Within r²SCAN+rVV10, monoclinic C20H10Cl2N2 [C2/c] is found to have a main component Vzz of the EFG tensor at N of -9.91 ×10²¹ V/m², an EFG asymmetry parameter η at the N site of 0.31, a magnitude of CQ(N) of 4.90 MHz, a highest NQR transition frequency for N of 4.05 MHz, a main component Vzz of the EFG tensor at Cl of 36.2 ×10²¹ V/m² and an EFG asymmetry parameter η at the Cl site of 0.14.
trigonal Cs3ClF2 [P-3m1] was studied in r²SCAN+SOC, where its valence-band spin splitting equals 0.00 meV, its linear-in-k valence-band spin-splitting parameter equals 0.00 eV Å, its conduction band spin-splitting energy equals 0.00 meV and its conduction band spin splitting parameter αc equals 0.00 eV Å.
trigonal La9In3O2 [P-3m1] was studied in DFT (r2SCAN), where its minimum La–O interatomic distance equals 2.52 Å and its minimum La–In interatomic distance equals 3.61 Å.
Within DFT (r2SCAN), VCoNiPt [Pmmm] is found to have a V-site μ_spin magnitude (incl. SOC) of 1.55 μB, a Co-site μ_spin magnitude (incl. SOC) of 1.48 μB, a Ni-site μ_spin magnitude (incl. SOC) of 0.27 μB and a spin contribution to the total magnetic moment with SOC of 0.09 μB per formula unit.
orthorhombic CaFeO(AsO4) [P2_12_12_1] was studied in r²SCAN+U, where its stiffness matrix element C11 equals 183 GPa, its stiffness matrix element C12 equals 41.7 GPa, its stiffness matrix element C13 equals 62.6 GPa, its stiffness matrix element C22 equals 92.2 GPa, its stiffness matrix element C23 equals 40.9 GPa and its stiffness matrix element C33 equals 196 GPa.
orthorhombic Sr3In8Ga3 [Immm] was studied in DFT (r2SCAN), where its bulk modulus B equals 42 GPa.
orthorhombic YZrCo6B4 [Pmmm] was studied in DFT (r2SCAN), where its 2p-projected electron count per B site in the occupied bands equals 2.7 and its centre of gravity of the occupied B 2p states with respect to the Fermi energy equals -4.21 eV.
Within DFT (r2SCAN), monoclinic TaCoSi [P2_1/m] is found to have a Fermi-level DOS including spin-orbit effects of 0.33 per eV per atom and a cohesive energy including spin-orbit coupling of 6.23 eV/atom.
monoclinic Gd3NbO7 [Pc] was studied in r²SCAN shifted to the HSE06 gap, where its threshold energy for direct absorption of 1 per micrometer equals 4.54 eV, its calculated optical absorption onset relative to Eg equals 0.08 eV, its threshold energy for direct absorption of 10 per micrometer equals 5.34 eV, its absorption coefficient at 589 nm from direct transitions equals 0.00 per μm and its ideal solar cell efficiency for a 0.5 μm thick absorber with direct absorption only equals 0.0 %.
Within DFT (r2SCAN), ruthenium-99 Mössbauer spectra of tetragonal Hf2Ru3Ga [P4/mmm] is found to have an average Mössbauer isomer shift (IS) referenced to ruthenium metal of -0.28 mm/s.
Within DFT (r2SCAN), orthorhombic AgHg2PO4 [Pbam] is found to have a ΔE_hull of 0.0 meV atom⁻¹, an energy of cohesion of 3.62 eV/atom, a density ρ of 8.02 g/cc and a formation enthalpy with spin-orbit coupling of -1.306 eV/atom.
Within DFT (r2SCAN), orthorhombic VIr [Cmmm] is found to have a calculated band gap Eg of 0.0 eV.
KMnPO4 [P-1] was studied in r²SCAN+U, where its bulk modulus B equals 33 GPa.
Within DFT (r2SCAN), Mg6Ga5Ge [Cmmm] is found to have a real part of the dielectric function at 633 nm of -16 and an imaginary part of the relative permittivity at 633 nm of 8.5.
tetragonal MgPd2Zn2 [P4/mbm] was studied in DFT (r2SCAN), where its intraband plasma frequency equals 6.49 eV, its √⟨v_F²⟩ equals 8.84 ×10⁵ m/s, its ρλ equals 11.4 ×10⁻¹⁶ Ω m², its minimum plasma energy ħω_p equals 6.00 eV, its highest plasma frequency ωp in any direction equals 6.72 eV and its resistivity × MFP along the best axis equals 11.0 ×10⁻¹⁶ Ω m².
trigonal Ba3Sc2HfO9 [P-3m1] was studied in DFT (r2SCAN), where its spin contribution to the total magnetic moment with SOC equals 1.99 μB per formula unit.